DFT results

Formula  Symmetry  System  Functional  Remark  Result  lab value
cubic perovskite YAlO₃  Pm3̄m  -  DFT-PBEsol  -  formation energy from the elements -3.34 eV per atom  YAlO3 (perovskite, Pnma): formation enthalpy = -1813.4 kJ/mol (298 K)
ZrNiSi₂  P4/mmm  -  MACE-MPA-0 (machine-learned potential)  -  min. optical phonon freq. at Γ (imag. as negative) -70.95 cm⁻¹  -
MnSe  P6₃/mmc  +1.5% biaxial strain in the (10-10) plane  DFT-PBE  -  largest atomic spin magnetic moment 3.967 Bohr magnetons; strain energy 2.446 meV/atom; direction-averaged in-plane stress σip (positive for tension) 1.635 GPa  -
FeNi3Si2  P-3m1  at 3 GPa  DFT-PBE  -  cell length a 3.878 Å; unit-cell edge length c 4.973 Å; D_calc 7.385 g/cm³; mean nearest-neighbour (NN) spacing 2.330 Å; shortest Ni–neighbor distance in the first coordination shell 2.251 Å; largest Ni–ligand distance in the first coordination shell 2.626 Å  -
InGaSe₂  R3m  -  rVV10  -  formation energy from the elements -0.50 eV per atom  -
In₄P₃As  Cm  -  DFT-PBEsol  -  calculated band gap Eg 0.28 eV  -
Ge₃N₂P₂  Pm  -  SevenNet-0 (machine-learned potential)  -  volume 16.6 Å³/atom  -
HgGaTe₂  R3̄m  on the lattice of InGaTe2  DFT-PBEsol  -  calculated band gap Eg 0.00 eV  -
Sr₂ZrHfO₆  I4/m  -  DFT-r2SCAN  doubtful: it includes the strain energy of another functional's geometry  ΔE relative to Amm2 -33.82 meV/atom  -
Li2PdI6  I4/mmm  -  DFT-PBE  -  volume 36.5 Å³/atom  -
Mo₄S₇Se  R3m  -  DFT-r2SCAN  doubtful: it includes the strain energy of another functional's geometry  formation energy from the elements -0.72 eV per atom  -
Ag₂CuSn₃  P6₃/mmc  -  DFT-r2SCAN  -  D_calc 8.142 g/cm³; mean nearest-neighbour (NN) spacing 2.710 Å; cell length a 4.284 Å; unit-cell edge length c 16.31 Å; avg. NN distance at the Ag site (8 neighbors) 2.844 Å  -